{"compound": "AuGe(PO4)2", "space_group": "C2/m", "method": "r2SCAN", "magnetic moment [Bohr magnetons per atom]": 0.00}
{"compound": "GdThB8", "space_group": "Cmmm", "method": "r2SCAN", "average atomic basin volume of gadolinium from Bader analysis [Å^3]": 15.8, "average atomic basin volume of thorium from Bader analysis [Å^3]": 19.5, "average atomic basin volume of boron from Bader analysis [Å^3]": 8.8}
{"compound": "La2AgZn2", "space_group": "P4/mbm", "method": "r2SCAN", "width of the photon-energy range with hyperbolic dispersion [eV]": 0.00, "average interband contribution to Im(ε) in the 800–2500 nm range": 59}
{"compound": "Ca₂ScUO₆", "space_group": "P2₁/c", "method": "r2SCAN+U", "ΔHf [eV atom⁻¹]": -3.61}
{"compound": "CoPtGeAs", "space_group": "P3m1", "method": "r2SCAN", "Bader partial charge averaged over Co sites [e]": 0.07, "Bader partial charge averaged over Pt sites [e]": -0.56, "Bader partial charge averaged over Ge sites [e]": 0.47, "Bader partial charge averaged over As sites [e]": 0.01}
{"compound": "K₂Pt(H₂O₂)(CN)₄", "space_group": "C2/c", "method": "r2SCAN", "average atomic basin volume of potassium from Bader analysis [Å^3]": 21.8, "average atomic basin volume of platinum from Bader analysis [Å^3]": 18.8, "average atomic basin volume of carbon from Bader analysis [Å^3]": 11.0, "average atomic basin volume of oxygen from Bader analysis [Å^3]": 15.7, "average atomic basin volume of nitrogen from Bader analysis [Å^3]": 23.0, "average atomic basin volume of hydrogen from Bader analysis [Å^3]": 1.8}
{"compound": "RaSeO₃", "space_group": "P2₁/m", "method": "r2SCAN + SOC", "spin splitting ΔEVB [meV]": 0.00, "valence-band spin-splitting coefficient α [eV Å]": 0.00, "conduction-band spin splitting [meV]": 0.00, "k-linear conduction-band spin-splitting coefficient [eV Å]": 0.00}
{"compound": "C₁₂H₆O₂Br₄", "space_group": "C2", "method": "r2SCAN+rVV10", "elastic shear modulus [GPa]": 7.7, "elastic modulus (E) [GPa]": 19.7, "lateral contraction ratio ν": 0.28, "crystallographic density Dx [g/cm^3]": 2.59, "bulk modulus of elasticity [GPa]": 13.7, "universal anisotropy index (5G_V/GR + KV/KR − 6)": 3.1}